{"compound": "subsurface interstitial O under the stepped Ir(211) surface", "system": "the most weakly bound atom of an adsorbed layer of 15.1 O atoms/nm² (11 per cell), with the others left on the surface, most stable site 2.15 to 4.3 Å deep", "method": "r2SCAN+rVV10 on rescaled rev-vdW-DF2 geometries", "remark": "the same calculation in rev-vdW-DF2 missed its lab check on pure metals", "energy difference ΔE with respect to O at the surface adsorption site [eV]": 2.03}
{"compound": "subsurface interstitial O under the Si-terminated NbSi2(10-12) surface", "system": "the most weakly bound atom of an adsorbed layer of 9.8 O atoms/nm² (10 per cell), with the others left on the surface, most stable site 2.15 to 4.3 Å deep", "method": "BEEF-vdW on rescaled rev-vdW-DF2 geometries", "remark": "the same calculation in rev-vdW-DF2 missed its lab check on pure metals; the layer reconstructs the surface, and other reconstructions may be lower; reference state: metastable, as a structure with one of the layer's atoms under the surface lies lower", "energy difference ΔE with respect to O at the surface adsorption site [eV]": 2.75}